Simulation summary

HSE06 on r²SCAN geometries run on a-InGaZnO4 cooled at a rate of 3 × 10¹² K/s, H atom (of a hydroxyl; nearest O at 0.971 and 2.08 Å; its O has Ga at 1.92 Å (which has 5 O), In at 2.18 Å (5 O)) at interstitial H (charge -1; as a hydroxyl; nearest metals Ga at 2.4 Å, In at 2.7 Å, Ga at 2.7 Å, In at 2.9 Å and Ga at 3.2 Å) (remark: such values missed their lab check, which had only other elements; a learned potential made the glass; it may ionize in a larger cell; metals trap two of the electrons, and in HSE06 such forms are almost never as stable as charge +1) finished: quadrupole coupling C_Q of ²H = 0.278 MHz, field-gradient asymmetry η = 0.09